Simulation summary

| crystal | symmetry | system | experiment | theory | remark | result |
|---|---|---|---|---|---|---|
| tetragonal CoHgC4N4Se4 | No. 82 | +1.6% biaxial strain parallel to (001), zero out-of-plane strain | - | HSE06 | doubtful: the k-points may have missed a band edge, or a crossing of bands | calculated E_g 3.20 eV |
| tetragonal AlPdMg2 | No. 123 | - | - | PBEsol+SOC | - | calculated E_g 0.00 eV |
| tetragonal AlZn4Zr5 | No. 123 | - | - | r2SCAN+SOC | - | volume per atom 18.5 Å^3/atom |
| Mg2Ni10As3P | C2 | +3% biaxial strain in the (010) plane | - | r²SCAN | - | lattice constant a 7.673 angstrom; unit-cell parameter b 8.662 angstrom; lattice parameter c 7.218 angstrom; calculated density 6.995 g/cm3; average nearest-neighbor distance 2.310 angstrom; minimum first-shell distance around Ni 2.162 angstrom |
| tetragonal AuMn | No. 123 | same cell size and shape as MnPd | unstrained AuMn (phase not stated): band gap 0 eV (metallic, no gap) | HSE06 | - | calculated E_g 0.00 eV |
| AuCl3 | P21/c | at 4 GPa | - | LDA | doubtful | orientationally averaged effective hole mass (harmonic average) 2.052 m_e |
| Na2SrSe2 | P-3m1 | -1% biaxial strain in the (11-20) plane | - | MACE-MPA-0+D3(BJ) (machine-learned potential) | - | volume per atom 26.6 Å^3/atom |
| CuZnAlO3 | P3m1 | - | - | r2SCAN+D3(BJ) | - | volume per atom 9.5 Å^3/atom |
| orthorhombic CuAgPdS4 | No. 74 | - | - | MACE-MPA-0 (machine-learned potential) | - | volume per atom 19.2 Å^3/atom |
| hexagonal SrO | No. 194 | - | SrO (Fm-3m): formation enthalpy -590.4 kJ/mol (298 K) | optB88-vdW | - | formation enthalpy -3.13 eV atom⁻¹ |
| Xe | Fm-3m | - | - | SCAN+rVV10 | - | structural energy difference ΔE relative to the hcp phase -0.52 meV/atom |
| stannite Cu2HgGeS4 | I-42m | -3% biaxial strain in the (110) plane | - | r²SCAN | - | strain energy 15.51 meV/atom; average of the two in-plane principal stresses (tension taken as positive) -4.234 GPa |